Calculated properties

Calculations on the Vac<sub>Ga</sub><sup>0</sup> defect (site 3 of 8) in Ga<sub>8</sub>P<sub>7</sub>As in Cm, no. 8 (32-atom cell) with HSE06 yield a theoretical maximum bandgap in the neighbourhood of the Fermi energy of 1.733 eV and a theoretical electronic gap between occupied and empty levels of 0.000 eV.